First-principles data

We ran r²SCAN + spin-orbit coupling on C16H14CdN6S4 (space group P-1) and found that its valence spin splitting is 0.00 meV, its valence spin splitting coefficient α is 0.00 eV Å, its conduction spin splitting is 0.00 meV and its conduction spin splitting coefficient α is 0.00 eV Å.

When ZnH2SBr2 (space group Cmc21) is calculated with r²SCAN + spin-orbit coupling, the valence spin splitting is 18 meV and the conduction spin splitting is 0.00 meV.

When CsPbScCl6 (space group P312) is calculated with r²SCAN + spin-orbit coupling, the valence spin splitting is 29 meV and the conduction spin splitting is 120 meV.

When KSr2AtO6 (space group R-3) is calculated with r²SCAN + spin-orbit coupling, the valence spin splitting is 0.00 meV, the valence spin splitting coefficient α is 0.00 eV Å, the conduction spin splitting is 0.00 meV and the conduction spin splitting coefficient α is 0.00 eV Å.